DFT results

reaction Ru(EtCp)(dmpd)* → Ru(CH3C(CH)CHC(CH2)CH3)(EtCp)* + H* on Ru(0001) precovered with 1.3 (EtCp) per nm², 1.59 nm² cell, dmpd: 2,4-dimethylpentadienyl by rev-vdW-DF2 (remark: the barrier may be too high, as the path starts above the reactants' lowest state) -> breaking C-H bond distance at the TS 1.40 Å, TS imaginary mode frequency with a frozen slab (absolute value) 120 cm⁻¹, net charge on the adsorbate at the saddle point (Bader partitioning) -0.56 e, ΔE_ZPE‡ for the forward reaction -0.27 eV
CH₂C(O)CHC(CH)O* + O* -> CH₂C(O)CHC(C)O* + OH* on Mo (321) by rev-vdW-DF2 -> breaking C-H bond distance at the TS 1.50 Å, TS H···O distance (bond formation) 1.27 Å, TS imaginary mode frequency with a frozen slab (absolute value) 1498 cm⁻¹, net charge on the adsorbate at the saddle point (Bader partitioning) -3.17 e, ΔE_ZPE‡ for the forward reaction -0.10 eV